First-principles data

Compound & Case & Method & Remark & Shortest bond from adsorbate W to surface C [Å] & Shortest bond from adsorbate F to surface Si [Å] & Largest change in W-F bond length on adsorption [Å] \\
\hline
WF$_6$ adsorbed on a clean 4H-SiC (11-20) slab & coverage 0.93 per nm², intact & r2SCAN+rVV10 & partly dissociated, with a bond stretched by over 18%; the gap nearly closes, so it's sensitive to the cell and method; at best metastable, as a reacted form is lower in r2SCAN+rVV10 & 2.08 & 1.69 & 0.477 \\